Computed values

Calculations on KLiCu2Br4 in I222 with CHGNet 0.3.0 (machine-learned potential) (remark: without LO-TO splitting) yield a highest Γ-point phonon frequency of 288 cm-1.